Calculated properties

Within r2SCAN with HSE06 band edges, a Ge_{Ba} center in tetragonal perovskite TiBaO3 (remark: the perfect host is probably unstable at 0 K; a charge may not be stable) is found to have a zero-phonon energy for hole capture at a centre of charge 0 of 1.74 eV, a Franck–Condon relaxation energy on hole trapping by the 0 charge state of 1.24 eV, a mean energy of the phonons coupled to hole capture by a centre of charge 0 of 37 meV, a S (Huang–Rhys, lower bound) for h⁺ capture at q = 0 of 33.4 and a classical nonradiative hole-trapping barrier (defect charge 0 before capture) of 0.05 eV.
A Na_{i} center in ordered Ge0.25Si0.75 (space group P-4m2) (an ordered alloy) was studied in DFT-r2SCAN (remark: may be far off, from a poor partition), where its Bader charge of the Na atom in charge state +1 equals 0.78 e.
Within HSE06 on r2SCAN geometries, an O atom (bonded to 3 In and 1 Ga; 3.81 Å from the defect) at an O vacancy (charge +2; the missing O was bonded to 3 In and 1 Zn; nearest metals In at 2.2 Å, In at 2.2 Å, In at 2.4 Å, Zn at 2.9 Å and In at 3.6 Å) in amorphous In-Ga-Zn-O (In:Ga:Zn = 2:1:1) (remark: such values missed their lab check; a learned potential made the glass; includes a lasting rearrangement of the glass) is found to have a C_Q (e²qQ/h) of ¹⁷O of 2.65 MHz.
The reaction [C4H10O3Si]H* + HfCl4 → [C4H10O3Si]HfCl3* + HCl at a full inhibitor layer of butyltrihydroxysilane (bound by Si(nBu)(OH)3 + NH2* → SiC4H11O3* + NH3; 3.4 per nm²) on a-Si3N4 with 4.3 NH2/nm² and 4.3 NH/nm² (1.16 nm² cell, gas at 10 Pa) was studied in transition-state theory on r2SCAN+rVV10 (remark: not checked against measurements; from a constrained structure, not a true saddle; its edge-sharing tetrahedra may be unusually reactive; one patch of a glass that a learned potential made; the slab has a lower form; the top may be a constrained point on the way into the layer; with estimated vibrations), where its log10 of the site-normalized net reaction rate in s⁻¹ at 150 °C, with competing channels neglected equals 3.7, its log10 of the site-normalized net reaction rate in s⁻¹ at 250 °C, with competing channels neglected equals 3.0 and its log10 of the site-normalized net reaction rate in s⁻¹ at 350 °C, with competing channels neglected equals 2.4.
The reaction [C2F3O2]* + HfCl4 → Cl* + [C2F3O2]HfCl3* at a full inhibitor layer of CF3COOH (bound by CF3COOH → C2O2F3* + ½ H2; 6.3 per nm²), less one molecule per cell, on clean (0001) surface of ruthenium (1.57 nm² cell, gas at 10 Pa) was studied in transition-state theory on r2SCAN+rVV10 (remark: not checked against measurements; from a constrained structure, not a true saddle; the top may be a constrained point on the way into the layer; with estimated vibrations), where its log10 of the site-normalized net reaction rate in s⁻¹ at 150 °C, with competing channels neglected equals -11.5, its log10 of the site-normalized net reaction rate in s⁻¹ at 250 °C, with competing channels neglected equals -9.3 and its log10 of the site-normalized net reaction rate in s⁻¹ at 350 °C, with competing channels neglected equals -7.8.
Within transition-state theory on r2SCAN+rVV10, the etch step CH3Cl(g) → CH3 (on 1 O) + Cl (on 1 Ti) (CH3Cl breaking its C-Cl bond) on bare TiO2 anatase (101) (1.16 nm² cell) (remark: not checked against measurements) is found to have a common logarithm of the reaction frequency per free site in s⁻¹ at 25 °C, gas supplied at 1 Torr of -14.8, a common logarithm of the reaction frequency per free site in s⁻¹ at 250 °C, gas supplied at 1 Torr of -7.8, a common logarithm of the reaction frequency per free site in s⁻¹ at 600 °C, gas supplied at 1 Torr of -3.8, a log10 of the rate constant (s⁻¹) from the adsorbed state at 25 °C of -13.8, a log10 of the rate constant (s⁻¹) from the adsorbed state at 250 °C of -2.8 and a log10 of the rate constant (s⁻¹) from the adsorbed state at 600 °C of 3.1.
An H atom (neighbours Ga at 1.58 Å (which has 3 O), Zn at 1.92 Å (3 O); nearest O at 2.53 and 2.62 Å) at an O vacancy holding one H (charge 0; as H on metal; the missing O was bonded to 2 Ga and 1 Zn; nearest metals Ga at 1.9 Å, Ga at 2.0 Å, Zn at 2.1 Å, Ga at 2.6 Å and Zn at 3.1 Å) in amorphous gallium-zinc oxide (2:1 Ga:Zn) was studied in LAK on r2SCAN geometries (remark: a learned potential made the glass; this form is never the stable one in HSE06), where its s contribution to the local spin moment in the PAW sphere equals 0.001 electrons.
a free pair of neutral krypton and tin atoms (lowest electronic state found) was studied in scalar-relativistic r2SCAN, where its HOMO eigenvalue at an interatomic distance of 1.3 Å equals -3.55 eV, its HOMO eigenvalue at an interatomic distance of 1.4 Å equals -3.55 eV, its HOMO eigenvalue at an interatomic distance of 1.5 Å equals -3.56 eV, its HOMO eigenvalue at an interatomic distance of 1.6 Å equals -3.57 eV, its HOMO eigenvalue at an interatomic distance of 1.8 Å equals -3.63 eV and its HOMO eigenvalue at an interatomic distance of 2 Å equals -3.72 eV.
Within RPBE//r2SCAN+rVV10, the etch step (*O)3SiH + H2O(g) → (*O)3Si(OH) + H2(g) (H2O replacing H) on α-cristobalite SiO2(101) with 4.9 Si-H per nm² (1.63 nm² cell) (remark: r2SCAN+rVV10 missed its lab check on barriers) is found to have an activation energy Ea with respect to the adsorbed reactant state of 1.67 eV, a transition-state energy relative to the separated reactants of 1.74 eV, an E(TS) − E(adsorbed products) of 2.48 eV and a ΔE_overall (maximum of later-state minus earlier-state energy, incl. desorption) of 1.74 eV.
the gas-phase oxidative addition of HCl to Pt(PF3)3 to form PtHCl(PF3)3 was studied in ωB97X-D3(BJ), where its Hirshfeld atomic charge on platinum in reactant 1 equals -0.03 e, its Cl–H bond length (reacting bond, second reactant) equals 1.28 Å, its second-reactant Mayer bond order for the Cl–H bond that undergoes reaction equals 0.99 and its q_Hirshfeld(Cl) in reactant 2 equals -0.13 e.
Within r2SCAN+rVV10, a vacuum-separated ZrO2 (101) slab containing 8 cation planes and constructed from the non-centrosymmetric orthorhombic structure (space group Pca2_1) (polar axis c, with 1 × (OH⁻ added on the positive face and H⁺ added on the negative face) per 37 Å² cell) (remark: not checked against measurements) is found to have a surface stress f along the 5.06 Å cell axis (f > 0 for tension) of 0.62 N/m, an in-plane surface stress normal to the 5.06 Å lattice vector (positive = tensile) of 5.14 N/m and an unsigned shear surface stress along the cell's 5.06 Å side of 1.34 N/m.
the reaction SiCl2F2* → SiCl2F* + F* on Si-terminated Mo3Si(110) was studied in optB88-vdW//rev-vdW-DF2 (remark: not checked against measurements), where its surface reaction energy ΔE, each adsorbate in its own cell equals -0.77 eV.
(benzene)(1,3-cyclohexadiene)ruthenium adsorbed on Si(100)-(2×1), with one OH and one H on each dimer, and every OH on the same side of the row (coverage 0.85 per nm², intact) was studied in r2SCAN+rVV10 (remark: not checked against measurements), where its energy of adsorption, negative when adsorption is favorable equals -0.82 eV.
Within r2SCAN-D4//ωB97X-D3(BJ), OH⁻ formation from gaseous Pt(OH)2 by electron-induced ion-pair dissociation, leaving Pt(OH)⁺ (remark: not checked against measurements; a ground state's spin is unsure) is found to have an Eth (thermochemical, 0 K) of 11.38 eV.
Within rev-vdW-DF2, the CH3/TiSi(210) adsorption system (Si-terminated surface, crystal axes chosen so that b < c < a) is found to have a change in zero-point vibrational energy (ZPVE) upon adsorption of 0.14 eV, a net atoms-in-molecules (AIM) charge of the adsorbate of -0.69 e, a Δφ on adsorption at 0.97 nm² per adsorbate of -0.43 eV and a highest harmonic wavenumber of the adsorbate of 2965 cm-1.
Within r2SCAN-D4//ωB97X-D3(BJ), the gas-phase DEA reaction ICl2 + e⁻ → ICl + Cl⁻ (remark: not checked against measurements) is found to have an Eth (thermochemical, 0 K) of -2.30 eV.